Calculated properties

formula & space group & system & functional & remark & result \\
\hline
Sc4C2SbTe & P-6m2 & (11-20) surface, 5.2 Å film & r2SCAN & - & γ$_{surf}$ 1.35 J/m² \\
TiSiC$_2$ & #115 & V$_{Si}^{×}$, 32-site supercell & optB88-vdW & doubtful: the moment doesn't fit the electron count, so bands are partly filled on this k-mesh & total spin moment m$_s$ of the cell 2.36 μB; maximum local spin moment 0.298 μB \\
In$_2$S$_3$ & #8 & - & TPSS & - & hole eff. mass (directional harmonic avg.) 0.918 mₑ \\
Sc$_5$Pt$_4$Zn & #123 & (101)-oriented surface, slab thickness = 13.0 Å & HSE06 & - & electron work function 3.79 eV \\
VB2F8 & C2/m & neutral F vacancy (site 1 of 3), 33-atom cell, from the pure elements & r2SCAN+D3(BJ) & - & formation enthalpy 6.37 eV \\
MoIr$_6$Rh & #187 & - & r2SCAN & - & density of states within about 0.4 eV of the Fermi energy 0.959 states/eV per atom \\
BiInSe3 & Pnma & (010) surface, 6.1 Å film & HSE12s & doubtful: the step to a band edge, which was taken from another method's bands, may not hold here & electron affinity χ 3.83 eV \\
InGa$_6$Sb$_7$ & #1 & Sb$_{i}^{×}$, 28-atom simulation cell, with respect to the elemental phases & SevenNet-0 (machine-learned potential) & - & formation enthalpy 2.00 eV \\
BaYF$_5$ & #15 & Cd$_{Y}$, 1 of 4 replaced & PBEsol & - & a-axis lattice constant 4.419 Å; lattice constant b 16.03 Å; unit-cell parameter c 5.814 Å; average distance from the dopant site to its 8 nearest neighbors 2.322 Å; volumetric strain based on volume per atom 0.060 % \\
Si3C & R3 & neutral C vacancy (site 1 of 3), 48-atom cell & HSE06 & - & calculated largest E$_g$ near the Fermi energy 0.526 eV; calculated HOMO-LUMO gap 0.000 eV \\
Na$_2$AuSb & #63 & As$_{Sb}$, 1 of 8 replaced & r2SCAN & - & a-axis lattice constant 9.194 Å; lattice constant b 7.490 Å; unit-cell parameter c 5.854 Å; average distance from the dopant site to its 2 nearest neighbors 2.518 Å; volumetric strain based on volume per atom -1.551 % \\
Ti$_2$Rh$_3$Cu & - & (10$\bar{1}$0) slab, around 7 Å thick, {211} surface in the parent cubic setting, substitutional Ag on the outermost Cu sites & BEEF-vdW & - & electron work function 4.25 eV \\
TaRu$_3$B & #221 & Ta$_{i}^{×}$, 40-atom simulation cell, with respect to the elemental phases & SG4 & doubtful: it includes the strain energy of another functional's geometry & formation enthalpy 4.78 eV \\
zircon-type BiVO$_4$ & - & Mg$_{Bi}$, 1 of 6 replaced & PBEsol & - & a-axis lattice constant 7.203 Å; unit-cell parameter c 6.352 Å; average distance from the dopant site to its 8 nearest neighbors 2.377 Å; volumetric strain based on volume per atom -3.554 % \\
Ga$_6$Te$_4$SeS & #8 & - & MACE-MPA-0+D3(BJ) (machine-learned potential) & - & polycrystalline shear modulus in the Voigt-Reuss-Hill approximation 13.36 GPa; modulus of elasticity (Hill average) 33.56 GPa; Poisson's ratio ν$_H$ in the Hill approximation 0.256 \\
thortveitite-type Sc$_2$Ge$_2$O$_7$ & #12 & Si$_{Ge}$, 1 of 6 replaced & SevenNet-l3i5 (machine-learned potential) & - & substitution energy -3.39 eV \\